Computed values

SiO2 on Si3N4, Si atom (bonded to 2 O at 1.60 to 1.62 Å and 2 N at 1.67 to 1.80 Å; bonded to the added O; 0.8 Å into the amorphous Si3N4 from the interface) at a Si dangling bond (backed by two N and one O) with added O (charge -1; 0.1 Å into the amorphous Si3N4 from the interface) in a stack / r2SCAN ΔSCF on HSE06 geometries (remark: atoms' shifts narrowly missed their lab check; one small model of the interface; a lower structure may be missing; the frozen core made Si's shifts 12% too large in test molecules) / core-level Si 2p binding-energy shift (relative to the mean line inside the amorphous Si3N4 without the defect) 0.21 eV
β-carborundum, complex of antisite C on the Si sublattice and antisite C on the Si sublattice, 3C polytype, charge +1, Cs symmetry, atom: the defect's C with the shorter distance to its nearest C, with 3 C as neighbours / DFT (r2SCAN) / single-atom (Einstein) wavenumber (stiffest axis, with all other atoms held) 823 cm-1 / single-atom (Einstein) wavenumber (middle axis, with all other atoms held) 813 cm-1 / single-atom (Einstein) wavenumber (softest axis, with all other atoms held) 591 cm-1
O vacancy close to the SiO2/Si0.25Ge0.75(001) interface, with unstrained Si0.25Ge0.75, a-SiO2 side, 2.9 Å from interface 2, site with 2 Si nearest neighbors / DFT (r2SCAN) (remark: one site in one model; one charge is only metastable; the same calculation in HSE06 missed its lab check) / transition level above valence band of Si0.25Ge0.75 (+2/+1) -0.59 eV / transition level above valence band of Si0.25Ge0.75 (+2/0) -1.90 eV / transition level above valence band of Si0.25Ge0.75 (+1/0) -3.20 eV
cubic Zn4SeS3 in P-43m, Sn replacing Se, alloy with an ordered atomic arrangement / DD-RSH-CAM / transition level above valence band (-1/-2) 3.21 eV / transition level below conduction band (-1/-2) 0.50 eV
the reaction Al(CH3)2* → Al(CH3)* + CH3* on Al-terminated D023-ZrAl3(110) / harmonic transition-state theory on r2SCAN+rVV10//rev-vdW-DF2 (remark: the same calculation in rev-vdW-DF2 missed its lab check on barriers) / log10 of the forward rate constant in s⁻¹ (200 °C) 12.3 / log10 of the forward rate constant in s⁻¹ (300 °C) 12.4 / log10 of the forward rate constant in s⁻¹ (400 °C) 12.4 / log10 of the backward rate constant in s⁻¹ (300 °C, per site at unit coverages) 10.5
Si(100)-(2×1):H,NH2 with one of each on every dimer and all NH2 along the same edge of the row, Zr atom (bonded to 4 N, and to N of the surface) of intact adsorbed Zr(NMe2)4, surface coverage 0.85 nm⁻² / PBEsol ΔSCF on r2SCAN+rVV10 geometries (remark: its lab check passed, but had no case like this; its calibration, in a metal, may not carry over; less sure for a transition metal in a compound) / core-level Zr 3d5/2 binding energy (from the vacuum level of the adsorbate-free surface, calibrated to one measured line) 183.93 eV
reaction Rh(acac)(cod)* → Rh(cyclo[CH2CH2CHCHCH2CHCHCH])(acac)* + H* on Rh(111) precovered with 4.5 C2H5 per nm², 1.57 nm² cell, acac: acetylacetonate, cod: 1,5-cyclooctadiene / rev-vdW-DF2 / C-H distance in the transition state (breaking bond) 1.59 Å / magnitude of the transition state's imaginary frequency (rigid slab) 854 cm-1 / net Bader charge on the adsorbate in the transition state -0.01 e / zero-point correction to the forward barrier -0.21 eV
amorphous GeSe, one N2 molecule, at one cell's bottleneck, in a ring of 9 Ge and 6 Se atoms, centred 2.09 Å from the nearest atom of the undisturbed glass, closest contact N to Ge 2.50 Å, at the transition state / r2SCAN+rVV10 (remark: a learned potential made the glass; a lower path may be missing; the top is approximate, as no saddle converged) / harmonic wavenumber of the guest with the glass held still (highest mode) 2290 cm-1 / harmonic wavenumber of the guest with the glass held still (2nd highest mode) 290 cm-1 / harmonic wavenumber of the guest with the glass held still (3rd highest mode) 200 cm-1 / harmonic wavenumber of the guest with the glass held still (4th highest mode) 200 cm-1 / harmonic wavenumber of the guest with the glass held still (5th highest mode) 160 cm-1
cubic Al3InAs4 in P-43m, Cr replacing Al, ordered alloy, elemental reference states for all atomic chemical potentials / rev-vdW-DF2 with HSE06 band edges (remark: not checked against measurements) / formation energy with Fermi level in mid gap 2.06 eV / most stable charge with Fermi level in mid gap 0.00 e
C-type scandium(III) oxide, complex of N replacing O and N replacing O, minimum-energy configuration at every charge state / DFT (r2SCAN) (remark: not checked against measurements) / transition level above valence band (+3/+2) 0.96 eV / pressure coefficient of the transition level's height above the valence band (+3/+2) -32 meV/GPa / pressure coefficient of the transition level's depth below the conduction band (+3/+2) 40 meV/GPa
gallium monophosphide, interstitial P, μ_tot(q = +1) = 0 μB, μ_tot(q = 0) = 1 μB, q = +1 in a metastable atomic configuration / DD-r2SCAN (remark: such barriers missed their lab check, and real ones can be far lower) / classical capture barrier from the configuration-coordinate curves (hole capture at charge 0) 0.05 eV / Marcus capture barrier (hole capture at charge 0) 0.03 eV
aluminium nitride, complex of C replacing N and C replacing N, charge +3, spin 1/2, about Cs symmetry, nucleus: Al with 4 N at 1.87 to 1.91 Å, 3.8 Å from the atom with the most spin, mean of 2 alike / r2SCAN on HSE06 geometries / quadrupole coupling eQVzz/h of ²⁷Al -3.00 MHz / net spin on the atom (in its Voronoi cell) 0.002 electrons